DFT results

With PBEsol (partly with r²SCAN force constants) + T-matrix and Boltzmann transport, we obtain for interstitial Al in zinc-blende BP (F-43m) (charge +3, no free-carrier scattering, 1e20 defects/cm³) (remark: the same calculation in r2SCAN missed its lab check on dopants that give free carriers; from a small supercell, whose images affect the defect strongly) a κ_lat(200 K) of 406 W/m·K, a κ_lat(400 K) of 180 W/m·K and a κ_lat(600 K) of 125 W/m·K.

With CCSD(T)-corrected RPA+rSE//r²SCAN+rVV10, we obtain for MeOH adsorbed on bare Si(100), with buckled dimers (p(2×2)) (coverage 0.85 per nm², intact) (remark: this method missed its lab check) a ΔE_ads (negative means binding) of -1.19 eV.

With LDA on r²SCAN+rVV10 geometries, we obtain for an unsupported 8-cation-layer (101) slab cleaved from ferroelectric o-HfO2 (Pca21) (polar axis c, with 3 × (O replaced by 2 F) on each face per 36 Å² cell) (remark: not checked against measurements; it may have no barrier to the lower form; only metastable) a vacuum level offset ΔE_vac (positive polar face minus negative polar face) of -1.45 eV.

Calculations on a ferroelectric o-phase (Pca21) Hf0.5Zr0.5O2 (111) layer between two grounded Ru (0001) contacts (6 cation planes thick, ordered alloy, hcp Ru strained to fit the film, abrupt single-domain model, polarization counted from cubic fluorite, with 1/4 O removed for each outermost cation at its top interface, polarized away from the top interface, at the interface that the polarization points away from) with r²SCAN+rVV10 (remark: not checked against measurements) yield a N_contacts/A for Hf(film)–Ru(electrode) of 15.5 per nm², a shortest contact distance between film Hf and electrode Ru atoms of 2.88 Å and a mean contact distance d(Hf_film–Ru_electrode) of 3.30 Å.

Calculations on bond cleavage in HCOOH* yielding CHOH* and O* on the (0001) facet of Ru after preadsorption of 1.9 C5H4Et per nm² (1.59 nm² cell) with r²SCAN+rVV10//rev-vdW-DF2 (remark: the same calculation in rev-vdW-DF2 missed its lab check on clean surfaces' barriers) yield an Ea from the adsorbed reactant of 0.70 eV.

With optB88-vdW//rev-vdW-DF2, we obtain for an overlayer of CN on Si-terminated CoSi2(111) (1.12 nm² cell) (remark: not checked against measurements) a mean formation energy per adsorbate at 0.9 per nm², referenced to CH4(g), NH3(g) and H2(g) of 2.44 eV, a mean formation energy per adsorbate at 3.6 per nm², referenced to CH4(g), NH3(g) and H2(g) of 2.46 eV, a mean formation energy per adsorbate at 5.4 per nm², referenced to CH4(g), NH3(g) and H2(g) of 2.46 eV, a mean formation energy per adsorbate at 8.1 per nm², referenced to CH4(g), NH3(g) and H2(g) of 2.51 eV and a mean formation energy per adsorbate at 9.0 per nm², referenced to CH4(g), NH3(g) and H2(g) of 2.61 eV.

With scalar-relativistic CCSD(T), we obtain for a neutral F atom interacting with a neutral Os atom in vacuum (lowest electronic state found, relative to the separate atoms) (remark: not checked against measurements; lacks spin-orbit coupling, which matters here) a V(r = 0.8 Å) of 168.4 eV, a V(r = 0.9 Å) of 98.14 eV, a V(r = 1 Å) of 57.58 eV, a V(r = 1.1 Å) of 32.83 eV, a V(r = 1.2 Å) of 17.50 eV and a V(r = 1.3 Å) of 8.198 eV.

With r²SCAN, we obtain for amorphous indium gallium zinc oxide (In:Ga:Zn = 5:1:6 in atomic ratio) with interstitial hydrogen (charge -1, with H bonded to In at 2.13 Å, In at 2.17 Å, In at 2.17 Å, and 2.55 Å from the nearest O) (remark: a learned potential made the glass; this method's wavenumbers just missed their lab check) a highest hydrogen mode frequency, harmonic of 1006 cm-1 and a Bader charge of H of -0.52 e.

Calculations on the aqueous cleavage of the Si-N bond of Si(SiH3)(NH2)2-NHSiH3 (a cluster model of silicon-rich nitride) by water (helped by H3PO4) (3 further explicit waters, etchant at 1 mol/L, associative path) with ωB97M-V/C-PCM//B3LYP-D4 (remark: this method missed its lab check; in ωB97M-V/SMD it lies below a neighboring minimum, so is no barrier from that side) yield a ΔG_TS4 relative to the sum of the isolated reactants (H transfer, T = 25 °C) of -9.7 kJ mol⁻¹.

Calculations on the reaction Hf(NMe2)4 → Hf(NMe2)3* + NMe2* (Hf(NMe2)4 = tetrakis(dimethylamido)hafnium) at a full inhibitor layer of 3-hexyne (bound by hexyne + H* → C6H11*; 2.8 per nm²) on Cu2O(100) with 5.6×10¹⁴ cm⁻² bridging OH (copper native oxide model) (1.43 nm² cell) with optB88-vdW//r²SCAN+rVV10 (remark: not checked against measurements; a higher saddle may lie on the way; an unconfirmed saddle) yield an ETS relative to the separated reactants of 1.63 eV and an activation energy Ea referenced to the adsorbed state of 2.41 eV.

Calculations on a surface Mo atom (bonded to 10 Mo, and to F and W of the adsorbate; level with the adsorbate-free surface's top heavy atom; one of 2 alike) beside the adsorbed product of the step WF6 → WF5* + F* on bare Mo(110) (coverage 0.89 per nm²) with r²SCAN on r²SCAN+rVV10 geometries (remark: the product may have lower forms) yield an atoms-in-molecules (AIM) charge on Mo in the ground state of 0.19 e and a Bader charge of Mo with the core hole (hole charge included) of -0.27 e.

Calculations on Bi vacancy in freestanding monolayer BiOCl with rev-vdW-DF2 (remark: a carrier spreads over the cell; such values missed their lab check) yield a (-1/-2) thermodynamic transition level above the valence band edge of 0.92 eV, a (-1/-2) thermodynamic transition level below the conduction band edge of 1.83 eV and a (-1/-2) charge transition level relative to the vacuum level of -6.74 eV.

With r²SCAN+rVV10, we obtain for a SrRuO3/t-BaTiO3 (P4mm)/SrRuO3 (001) junction with RuO2-terminated electrodes at zero bias (short circuit) (25 cation planes thick, ending in BaO, cubic perovskite SrRuO3 strained to fit the film, abrupt single-domain model, planes counted from the interface that the polarization points away from) (remark: not checked against measurements) an out-of-plane polar shift between the cation and anion sublattices at cation layer 1 of 0.05 Å, an out-of-plane polar shift between the cation and anion sublattices at cation layer 2 of 0.10 Å, an out-of-plane polar shift between the cation and anion sublattices at cation layer 3 of 0.09 Å, an out-of-plane polar shift between the cation and anion sublattices at cation layer 4 of 0.11 Å, an out-of-plane polar shift between the cation and anion sublattices at cation layer 5 of 0.09 Å and an out-of-plane polar shift between the cation and anion sublattices at cation layer 6 of 0.11 Å.

Calculations on an N atom (bonded to 4 Ga at 1.94 to 1.97 Å; 5.9 Å into the GaN from the interface at the N face (000-1) of GaN) in a stack of GaN capped with Si3N4 on its polar surfaces with HSE06 ΔSCF (remark: atoms' shifts narrowly missed their lab check; one small model of the interface) yield a ΔEB(N 1s) referenced to the average line position inside the GaN of 0.01 eV.

Calculations on the reaction Ga* + 3 F* + CH3CN(g) → Ga vacancy + GaF3(CH3CN)(g) at a top Ga atom (originally bonded to 3 F and 2 O) on fluorinated β-phase Ga2O3(010) with 11.6 F per square nanometre (1.37 nm² cell) with r²SCAN+rVV10 (remark: not checked against measurements; the surface is metastable, as it has a lower form) yield an energy of the overall reaction per atom removed of 3.70 eV.

With GGA-PBEsol, we obtain for the step along [011] on the (100) surface of Cu (Fm-3m) (unreconstructed, one layer high, from the vicinal (7 -1 1) surface with terraces 8.8 Å wide) (remark: the same calculation in r2SCAN+rVV10 missed its lab check) a formation energy per step-edge period of 166 meV and a formation energy per unit length of step edge of 65.6 meV/Å.